Simulation summary

AlO5ScZr (space group Amm2, No. 38) (pressure: 6 GPa) was studied in r²SCAN (remark: doubtful), where its hole eff. mass (directional harmonic avg.) equals 1.632 m_e.
Within r²SCAN+rVV10, BePbS2 (space group P3m1, No. 156) (remark: doubtful) is found to have a hole eff. mass (directional harmonic avg.) of 0.566 m_e.
Within LDA, C5Si4Sn (space group R3m, No. 160) (+3% strain along the [11-20] axis, no transverse cell relaxation) is found to have a hole eff. mass (directional harmonic avg.) of 0.611 m_e, an E_strain of 13.29 meV per atom and an applied uniaxial stress (σ > 0 for tension) of 12.46 GPa.
M'-yttrium orthotantalate was studied in PBE, where its hole eff. mass (directional harmonic avg.) equals 1.868 m_e.
Within PBE, CaS4Zn3 (space group Amm2, No. 38) (remark: doubtful) is found to have a hole eff. mass (directional harmonic avg.) of 0.545 m_e.
Al3As2Sb (space group C222) was studied in r²SCAN, where its hole eff. mass (directional harmonic avg.) equals 0.261 m_e and its energy relative to the ordered I-4m2 structure equals -0.354 meV per atom.
C2SiTi (space group P3m1, No. 156) was studied in r²SCAN (remark: doubtful), where its hole eff. mass (directional harmonic avg.) equals 3.374 m_e.
Within LDA, MgCdZn6O8 (space group Cm) is found to have a hole eff. mass (directional harmonic avg.) of 0.521 m_e.